Calculated properties

LAK on r²SCAN geometries predicts that an H that isn't a hydroxyl's at an O vacancy holding one H (charge 0; with one electron trapped on metals) in a-InGaO (In:Ga = 1:2) (remark: not checked against measurements; a learned potential made the glass; such forms are almost never the stable ones; some sites may ionize in a larger cell; some sites have a separate and much higher structure than the next lower charge's) has an isotropic ¹H hyperfine coupling (mean over the 8 sites where it's bonded to 1 In and 1 Ga) of 48 MHz. r²SCAN gives an H atom (neighbours Ga at 1.64 Å (which has 4 O), Zn at 1.68 Å (3 O); nearest O at 2.43 and 2.59 Å) at an O vacancy holding one H (charge 0; as H on metal; the missing O was bonded to 1 In, 1 Ga and 2 Zn; nearest metals Zn at 1.9 Å, Ga at 1.9 Å, Zn at 2.4 Å, In at 2.4 Å and Ga at 2.6 Å) in a-InGaZnO (In:Ga:Zn = 3:2:1) (remark: not checked against measurements; a learned potential made the glass; this form is never the stable one in HSE06) an isotropic ¹H hyperfine coupling of 17.9 MHz, a principal ¹H hyperfine value (smallest in size) of 14.6 MHz, a principal ¹H hyperfine value (middle in size) of 15.7 MHz and a principal ¹H hyperfine value (largest in size) of 23.3 MHz. r²SCAN gives an H atom (neighbours In at 1.87 Å (which has 5 O), In at 1.92 Å (5 O); nearest O at 2.31 and 2.58 Å) at an O vacancy with one H 3.2 Å away (charge 0; as H on metal; the missing O was bonded to 4 In; the metals nearest to the vacant site are In at 1.9 Å, In at 2.0 Å, In at 2.4 Å, In at 3.8 Å and In at 3.8 Å) in amorphous In-Ga oxide (In:Ga = 3:1) (remark: not checked against measurements; a learned potential made the glass; it may ionize in a larger cell; this form is never the stable one in HSE06) an isotropic ¹H hyperfine coupling of 27 MHz, a principal ¹H hyperfine value (smallest in size) of 25.9 MHz, a principal ¹H hyperfine value (middle in size) of 26.3 MHz and a principal ¹H hyperfine value (largest in size) of 28.9 MHz. HSE06 on r²SCAN geometries gives an H atom (neighbours Ga at 1.72 Å (which has 2 O), In at 2.07 Å (5 O), In at 2.34 Å (5 O); nearest O at 2.58 and 2.86 Å) at an O vacancy holding one H (charge 0; as H on metal; the missing O was bonded to 3 In; nearest metals Ga at 2.0 Å, In at 2.3 Å, In at 2.3 Å, In at 2.6 Å and In at 3.7 Å) in a-InGaZnO (In:Ga:Zn = 4:1:1) (remark: not checked against measurements; a learned potential made the glass; the structure isn't a minimum in HSE06; it may ionize in a larger cell; this form is never the stable one in HSE06) an isotropic ¹H hyperfine coupling of 91 MHz, a principal ¹H hyperfine value (smallest in size) of 86.0 MHz, a principal ¹H hyperfine value (middle in size) of 87.0 MHz and a principal ¹H hyperfine value (largest in size) of 101 MHz. r²SCAN predicts that an H atom (neighbours Ga at 1.61 Å (which has 3 O), Ga at 2.03 Å (4 O); nearest O at 2.61 and 2.63 Å) at an O vacancy holding one H (charge 0; as H on metal; the missing O was bonded to 3 Ga; nearest metals Ga at 2.0 Å, Ga at 2.0 Å, Ga at 2.1 Å, Ga at 3.2 Å and Ga at 3.4 Å) in a-GaZnO (Ga:Zn = 5:1) (remark: not checked against measurements; a learned potential made the glass; it may ionize in a larger cell; this form is never the stable one in HSE06) has an isotropic ¹H hyperfine coupling of 25.8 MHz, a principal ¹H hyperfine value (smallest in size) of 18.2 MHz, a principal ¹H hyperfine value (middle in size) of 19.0 MHz and a principal ¹H hyperfine value (largest in size) of 40.2 MHz. HSE06 on r²SCAN geometries gives an H atom (neighbours Zn at 1.78 Å (which has 3 O), In at 1.92 Å (5 O); nearest O at 2.59 and 2.71 Å) at an O vacancy holding one H (charge 0; as H on metal; the missing O was bonded to 1 In, 1 Ga and 2 Zn; nearest metals Ga at 2.0 Å, Zn at 2.2 Å, In at 2.3 Å, Zn at 2.4 Å and In at 3.5 Å) in a-InGaZnO4 (remark: not checked against measurements; a learned potential made the glass; it may ionize in a larger cell; this form is never the stable one in HSE06) an isotropic ¹H hyperfine coupling of 57.5 MHz, a principal ¹H hyperfine value (smallest in size) of 52.4 MHz, a principal ¹H hyperfine value (middle in size) of 53.1 MHz and a principal ¹H hyperfine value (largest in size) of 67.0 MHz. LAK on r²SCAN geometries predicts that an H atom (neighbours In at 2.02 Å (which has 5 O), Zn at 2.02 Å (3 O), In at 2.09 Å (4 O); nearest O at 2.43 and 2.54 Å) at an O vacancy with one H 2.0 Å away (charge 0; as H on metal; the missing O was bonded to 2 In and 2 Zn; the metals nearest to the vacant site are In at 2.1 Å, In at 2.2 Å, Zn at 2.2 Å, Zn at 2.4 Å and Zn at 3.4 Å) in a-InGaZnO (In:Ga:Zn = 2:1:1) (remark: not checked against measurements; a learned potential made the glass; it may ionize in a larger cell; this form is never the stable one in HSE06) has an isotropic ¹H hyperfine coupling of 59.9 MHz, a principal ¹H hyperfine value (smallest in size) of 56.4 MHz, a principal ¹H hyperfine value (middle in size) of 57.3 MHz and a principal ¹H hyperfine value (largest in size) of 65.9 MHz. HSE06 on r²SCAN geometries gives an H atom (neighbours In at 1.82 Å (which has 6 O), In at 2.24 Å (4 O), In at 2.26 Å (5 O); nearest O at 2.27 and 2.41 Å) at an O vacancy with one H 2.3 Å away (charge 0; as H on metal; the missing O was bonded to 3 In; the metals nearest to the vacant site are In at 1.9 Å, In at 2.1 Å, In at 2.2 Å, In at 2.9 Å and In at 3.3 Å) in a-InZnO (In:Zn = 5:1) (remark: not checked against measurements; a learned potential made the glass; it may ionize in a larger cell; this form is never the stable one in HSE06) an isotropic ¹H hyperfine coupling of 74.4 MHz, a principal ¹H hyperfine value (smallest in size) of 71.6 MHz, a principal ¹H hyperfine value (middle in size) of 72.6 MHz and a principal ¹H hyperfine value (largest in size) of 79.1 MHz.